formula & space group & system & functional & remark & result \\
\hline
LuFe6Ge3Si3 & P-6m2 & spins ferromagnetic & r2SCAN meta-GGA & doubtful: it includes the strain energy of another functional's geometry & formation energy -0.3 eV per atom \\
WMoSe4 & Pmma & +1% biaxial strain in the (001) plane, other dimensions held & PBE+D3(BJ) & - & energy relative to the unstrained cell 1.686 meV/atom; mean in-plane stress, positive in tension 1.322 GPa \\
CoIn3 & P6_3/mmc & - & GGA-PBE & - & calculated band gap 0.0 eV \\
Cd4SSeTe2 & Pmm2 & - & GGA-PBEsol & doubtful & density of states within about 0.2 eV of the Fermi level 0.236 states/eV per atom \\
GaY5N6 & Cm & - & PET-MAD-S 1.6 (machine-learned potential) & without LO-TO splitting & highest zone-center phonon frequency 619 cm⁻¹ \\
SbNbO4 & Cmmm & at 8 GPa & GGA-PBEsol & without LO-TO splitting & highest zone-center phonon frequency 689 cm⁻¹ \\
SnCdO2 & Cm & -1% biaxial strain parallel to (010) & rev-vdW-DF2 & - & longest distance from Sn to its first shell of neighbours 2.642 Å; strain normal to the (010) plane 0.751 % \\
Mn2PdZn & P4/mmm & -0.5% biaxial strain parallel to (001) & GGA-PBE & - & lattice constant a 3.148 Å; lattice constant c 5.879 Å; density 8.027 g/cm³; mean distance to the nearest neighbour 2.661 Å; shortest distance from Mn to its first shell of neighbours 2.655 Å; longest distance from Mn to its first shell of neighbours 3.148 Å \\
Ca3NBi & Pm-3m & cell parameters taken from Sr3NBi & HSEsol & - & calculated smallest direct gap 0.634 eV \\
rhombohedral BaTiO3 & - & +3% biaxial strain parallel to (0001) & WC & - & energy relative to the unstrained cell 22.68 meV/atom; mean in-plane stress, positive in tension 8.819 GPa \\
ordered CdSe0.5Te0.5 & P3m1 & - & GGA-PBE & - & volume 33 Å³ per atom \\
B2 NbRu & Pm-3m & on the lattice of HfRu & DFT-LDA & - & mean distance to the nearest neighbour 2.754 Å; mean distance from the Nb site to its 8 nearest neighbours 2.754 Å \\